HSE06 predicts that Pd7ScAs2 (I4/mmm, tetragonal) has a density of states within about 0.2 eV of the Fermi level of 0.324 states/eV per atom.

HSE06 gives the point defect Re_W (next to 8 W) in ordered W0.75Mo0.25 (Fm-3m, cubic) (sublattice concentration 1/24) a substitution energy of -0.1 eV.

HSE06 gives K2AgVSe4 (Fddd) a computed band gap of 2.0 eV.

r2SCAN+rVV10 predicts that the point defect Ir_Rh (12-fold site) in Ga4CuRh3 (C2/m, monoclinic) (sublattice concentration 1/12) (remark: doubtful: it includes the strain energy of another functional's geometry) has a substitution energy of 0.5 eV.

DSH gives the point defect As_Bi (3-fold site) in HP-Bi2O3 (sublattice concentration 1/16) a computed widest gap near the Fermi level of 2.988 eV and a computed gap between filled and empty levels of 2.988 eV. When Bi2O3 (phase not stated) is measured, the band gap is 2.8 eV (n-type electrode).

LDA predicts that a (110)-oriented surface of NiTiZr2 (P4mm, tetragonal) (slab thickness = 4.4 Å) (remark: doubtful: it includes the strain energy of another functional's geometry) has a surface energy of 1.8 J/m2.

r2SCAN+rVV10 predicts that the point defect Pt_Ga in chalcopyrite GaCuS2 (sublattice concentration 1/8) (remark: doubtful: the moment doesn't fit the electron count, so bands are partly filled on this k-mesh) has a net spin moment of the cell of 1.593 μB and a largest spin moment on one atom of 0.485 μB.

LDA predicts that a (110)-oriented surface of ZnPt2Si2 (C2/m, monoclinic) (slab thickness = 16.5 Å) has a work function of 5.0 eV.

r2SCAN+SOC gives a (110)-oriented surface of ZnScLa2 (P4mm, tetragonal) (slab thickness = 10.0 Å) a work function of 2.9 eV.

PET-OMAD-S (machine-learned potential) predicts that the neutral point defect v_N (next to 2 Hf, 2 Ti and 2 Zr) in Ti2ZrHf3N6 (P1, triclinic) (relative to the pure elements, supercell of 36 atoms) has a defect formation energy of 3.1 eV.

HISS gives Mo3B2 (P4/mbm, tetragonal) a density of states within about 0.4 eV of the Fermi level of 0.361 states/eV per atom.

r2SCAN predicts that a neutral H interstitial in AgBiW2O8 (I-4) (24-atom cell) (remark: doubtful: differences from other cells or methods may come from unequal k-meshes, smearings or other settings) has a largest spin moment on one atom of 0.424 μB.

LDA predicts that a sheet of ordered HfS1.25Se0.25Te0.5 (Pm, monoclinic) (1 layer thick) has a density of states within about 0.2 eV of the Fermi level of 0.158 states/eV per atom.

r2SCAN+rVV10 predicts that the neutral point defect v_Fe in FeLaO3 (Imma, orthorhombic) (cell size N_atoms = 40) has a density of states within about 0.4 eV of the Fermi level of 0.211 states/eV per atom, a spin polarisation near the Fermi level of -1.11 %, a net spin moment of the cell of 31.49 μB and a largest spin moment on one atom of 3.890 μB.

r2SCAN+rVV10 gives the point defect Si_Zn (6-fold site) in ordered inverse spinel TiZn2O4 (sublattice concentration 1/8) a computed widest gap near the Fermi level of 2.326 eV and a computed gap between filled and empty levels of 0.230 eV. Experimentally, undoped TiZn2O4 (cubic inverse spinel, Fd-3m) has an optical gap of 3.44 eV (direct Tauc plot, phase assigned within multiphase powder, diffuse reflectance Tauc plot).

SevenNet-0 (machine-learned potential) gives Ag3AuBa3 (C2/m, monoclinic) a bulk modulus of 26 GPa.